Simulation summary

surface reaction CH₂C(C)CH(ads) → CH₂CC(ads) + CH(ads) on CN-covered Ru(0001) (3.9 CN per nm²), surface cell area 1.02 nm² / harmonic transition-state theory on rev-vdW-DF2 (remark: this method missed its lab check on clean surfaces' barriers; the layer rearranges into a higher form than its reference, and a lower one may exist) / log10 of the backward rate constant in s⁻¹ (300 °C, per site at unit coverages) 3.8
reaction RhCp(CO)2* + O* → RhCp(CO)* + CO2* on Rh(111) precovered with 10.2 O per nm², surface cell area 1.57 nm² / optB88-vdW//rev-vdW-DF2 (remark: the same calculation in rev-vdW-DF2 missed its lab check on clean surfaces' barriers) / activation barrier from the separately adsorbed reactants 1.16 eV
BO(a) → B(a) + O(a) dissociation step on the Ir(211) facet / optB88-vdW//rev-vdW-DF2 (remark: the same calculation in rev-vdW-DF2 missed its lab check; the barrier may be too low, as DFT didn't follow the whole path) / activation barrier from the adsorbed reactant 1.54 eV
thermal ALD of CuAl2 on Al-terminated θ-CuAl2(001) from [CuI]3, then Al(N(CH3)2)3, then H2, doses: 10 Pa for 2 s then 100 Pa for 10 s then 100 Pa for 10 s, with 5 s purges / a mean-field microkinetic model on r2SCAN+rVV10//rev-vdW-DF2 (worse than guessing on published processes) (remark: this model missed its lab check; growth from the precursor alone may be false; saturation is unsure, as dense layers rebuild the surface; unlimited, CVD-like growth from an endless supply of gas, off the film's composition, with solid C favoured; the amount may depend on the film's assumed reach) / net Al growth per cycle (300 °C) 7.0 atoms/nm² / net Cu growth per cycle (300 °C) 15 atoms/nm²
amorphous SiO₂ with 4.1 OH per 100 Å² of surface, reaction O-H* + Hf(NMe2)4 → O-Hf(NMe2)3* + HNMe2 (Hf(NMe2)4 = tetrakis(dimethylamido)hafnium) at a full inhibitor layer of butylphosphonic acid (bound by BuPO3H2 + OH* → PC4H10O3* + H2O; 3.4 per nm²), less one molecule per cell,, 1.45 nm² supercell / r2SCAN+rVV10 (remark: not checked against measurements; one patch of a glass that a learned potential made; the slab has a lower form) / reaction energy (from the separated reactants to the adsorbed products) -1.18 eV
gas-phase reaction In(MeCp) → In + MeCp / CCSD(T)//PBE0-D3(BJ) (remark: not checked against measurements; spin-orbit coupling is treated only roughly) / bond dissociation enthalpy at 298 K 303.1 kJ/mol
(2×1) Si(100) with H on every dimer atom, one each, after 3.4 nm⁻² of the H is displaced by Br, 1.18 nm² surface cell / rev-vdW-DF2//r2SCAN+rVV10 (remark: r2SCAN+rVV10 missed its lab check on level shifts) / shift of the vacuum level from the unmodified surface (against the potential deep in the slab) 0.60 eV
Si–H bond-breaking reaction of the model silicon cluster Si(SiH₃)₃-H with H₂F₃⁻ in water, associative pathway, 3 additional explicit waters, etchant concentration 1 mol/L / ωB97M-V/C-PCM//B3LYP-D4 (remark: this method missed its lab check; the change with temperature is unreliable) / log10 of the Eyring rate per bond in s⁻¹ (80 °C, 1 mol/L of etchant) -3.0
non-crystalline InGaZnO₄, In atom (bonded to 6 O; 2.94 Å from the defect) at interstitial H (charge -1; as H on metal; nearest metals Ga at 1.8 Å, In at 2.0 Å, Ga at 2.9 Å, In at 2.9 Å and In at 3.0 Å) / LAK on r2SCAN geometries (remark: such values missed their lab check, which had only other elements; a learned potential made the glass; usually not the lowest form at this charge; the sign means little, as η is near 1) / quadrupole coupling C_Q of ¹¹⁵In -134 MHz
Pca2_1 ZrO₂ (111) slab in vacuum (5 cation layers), polar along c, each face carrying 4 H₂O per 46 Å² cell, with 1 H⁺ fewer on the positive face and 1 more on the negative face / one-shot HSE06 on r2SCAN+rVV10 orbitals and geometries (remark: not checked against measurements) / surface energy (mean of both faces, relative to the crystal and free H2O at 0 K) -0.2 J/m² / energy relative to the bulk monoclinic (P21/c) phase and free H2O at 0 K 10.8 meV per cation / energy of the crystal that it was cut from relative to the bulk monoclinic (P21/c) phase 62.4 meV per cation / energy change from the bare film (per cell, taking up H2O, negative if favorable) -8.146 eV
a-GaZnO (Ga:Zn = 1:2), Zn atom (bonded to 4 O; 3.67 Å from the defect) at an O vacancy holding two H (charge +2; as one H on metal and a hydroxyl; the missing O was bonded to 2 Ga and 1 Zn; nearest metals Ga at 1.8 Å, Ga at 1.9 Å, Zn at 2.3 Å, Zn at 2.7 Å and Zn at 3.6 Å) / r²SCAN (remark: not checked against measurements; a learned potential made the glass; without the cell's charged background, about 0.2 eV higher per unit of positive charge; with the core hole its sign may differ) / initial-state Zn 1s binding-energy shift (relative to its element's mean in the defect-free film) 0.40 eV / initial-state Zn 1s binding-energy shift (relative to the same atom without the defect) 0.18 eV
SiHCH₂CHCH₂* ⟶ SiCH₂CHCH₂* + H* at the Si-terminated (011) facet of RhSi (MnP structure type, lattice constants b < a < c) / optB88-vdW//rev-vdW-DF2 (remark: the same calculation in rev-vdW-DF2 missed its lab check; the saddle has no imaginary mode on a rigid slab) / activation barrier from the adsorbed reactant 0.50 eV